First-principles data

Compound  Case  Method  Remark  Result
a-Al2O3 with OH coverage of 7.2 nm⁻²  Si atom (bonded to 3 O and C) of intact adsorbed (3-aminopropyl)triethoxysilane, coverage 0.45 per nm²  PBEsol ΔSCF on r2SCAN+rVV10 geometries  not checked against measurements; one small patch, and a learned potential made the glass; the surface is metastable, as it has a lower form  core-level Si 2p3/2 binding-energy shift (relative to Si bonded to 3 O and C in gaseous APTES) 0.26 eV
fluorinated monoclinic HfO2(-111) with a surface F density of 18.3 × 10¹⁴ cm⁻²  Si atom (bonded to H and 3 N) of intact adsorbed SiH(NMe2)3, coverage 0.76 per nm²  PBEsol ΔSCF on r2SCAN+rVV10 geometries  not checked against measurements; the surface is metastable, as it has a lower form; a bond of the surface opens  Si 2p3/2 CLS vs. Si bonded to H and 3 N in gas-phase SiH(NMe2)3 2.90 eV
(0001) face of ruthenium with 25% of its hcp hollows filled by oxygen in a 2×2 superstructure  Si atom (bonded to C and 3 Cl) of intact adsorbed SiMeCl3, coverage 0.99 per nm²  PBEsol ΔSCF on r2SCAN+rVV10 geometries  not checked against measurements; at best metastable, as a reacted form is lower  core-level Si 2p3/2 binding-energy shift (relative to Si bonded to C and 3 Cl in gaseous SiMeCl3, after adding the adsorbate-free surface's work function) -1.15 eV
adsorbate-free Al(111)  Si atom (in SiH3; bonded to 3 H, and to Al of the surface) of the adsorbed product of the step SiH3(NiPr2) → SiH3* + NiPr2*, coverage 0.91 per nm²  RPBE ΔSCF on r2SCAN+rVV10 geometries  not checked against measurements; the product may have lower forms  ΔBE(Si 2p3/2) vs. Si bonded to 3 H and N in SiH3(NiPr2)(g) (adsorbate-free surface work function added) -2.94 eV